First-principles data

1. PtSSe, 2D slab: PBE (remark: doubtful) IP 6.31 eV
2. TiHf2NbO8 (C2/m): LDA a 9.461 Å, unit-cell parameter b 6.167 Å, cell length c 4.731 Å, angle β between the conventional lattice vectors a and c 90.42 °
3. SnSSe (P6_3mc, #186), 2D slab, 2 layers: PBE+D3(BJ) cleaving energy 0.36 J/m²
4. Al2RhLi (Fm-3m, #225), (110) slab, 6.4 Å film: PBEsol average nearest-neighbor distance 2.542 Å, slab thickness between the outermost nuclei 5.345 Å, minimum nearest-neighbour distance 2.496 Å
5. NbTi5 (P6/mmm, #191), Nb_Ti^{0} center (14-fold site), 36-atom cell, Ti-rich: PET-MAD-S 1.6 (machine-learned potential) defect formation enthalpy ΔHf 0.16 eV
6. wolframite-type zinc tungstate, (001) slab, 10.0 Å film: PBE IP 7.74 eV
7. tetragonal lanthanum dicarbide (I4/mmm, #139), (001) slab, 13.1 Å film: r²SCAN electron work function 3.88 eV
8. TaSiC2 (P6_3mc, #186), As_C center (next to 3 Si and 1 Ta), 1 in 16: PBE a 3.247 Å, cell length c 11.29 Å, average distance from the dopant site to its 4 nearest neighbors 2.344 Å, relative change in volume per atom 3.670 %